DFT results

compound  symmetry  method  remark  heat of formation [eV per atom]
NiPtFe2  P3m1  PBEsol  doubtful  0.05